Crystal  Space group  Theory  Mean bond length at the Ca site for 8-fold coordination [Å]  Mean bond length at the Mg site for 8-fold coordination [Å]
CaMg3Ti4O12  Pm  DFT-HSE06  2.417  2.343